We ran DFT (r2SCAN) on CrPt8 (I4/mmm) and found that its bulk elastic modulus is 258 GPa. When ZnRh$_{2}$YCa (Imm2, #44) is calculated with DFT (r2SCAN), the bulk elastic modulus is 97 GPa. We ran DFT (r2SCAN) on ScZrAl (P4/nmm) and found that its bulk elastic modulus is 85 GPa. When UNd$_{2}$S$_{5}$ (Pnma, #62) is calculated with DFT (r2SCAN), the bulk elastic modulus is 77 GPa. We ran DFT (r2SCAN) on Al$_{2}$Ag$_{2}$Ca (P4/nmm, #129) and found that its bulk elastic modulus is 70 GPa. We ran DFT (r2SCAN) on Sn$_{3}$Rh$_{7}$ (C2/m, #12) and found that its bulk elastic modulus is 209 GPa. We ran DFT (r2SCAN) on AgNi$_{4}$La$_{2}$Si$_{3}$ (P$\bar{4}$m2, #115) and found that its bulk elastic modulus is 125 GPa. We ran DFT (r2SCAN) on Ru$_{2}$La$_{5}$ (C2/c, #15) and found that its bulk elastic modulus is 40 GPa.